When an O atom (bonded to 2 Ga and 1 Zn; 3.32 Å from the defect) at interstitial H (charge -1; as H on metal; nearest metals Ga at 1.6 Å, Ga at 2.7 Å, Ga at 2.9 Å, Zn at 3.2 Å and Zn at 3.4 Å) in a-InGaZnO (In:Ga:Zn = 1:2:1) is calculated with LAK on r2SCAN geometries (remark: such values missed their lab check; a learned potential made the glass; usually not the lowest form at this charge), the oxygen-17 quadrupolar coupling C_Q is 4.86 MHz. When polar orthorhombic HfO$_{2}$ (space group 29) with cation-site Gd at 6.25% and compensating O vacancies on 1.56% of the O sublattice (on a (111) polar-phase template at +1% epitaxial strain, in its own energetically favored orientation, one Hf$_{30}$Gd$_{2}$O$_{63}$ quasirandom configuration) is calculated with HSE06 on r2SCAN+rVV10 geometries (remark: not checked against measurements; 4f levels left out), the highest occupied electronic level measured from that of the polar Pca2_1 film, with energies lined up at the anions is 0.00 eV and the CBM position referenced to the CBM of the polar Pca21 film, using anion alignment is 0.00 eV.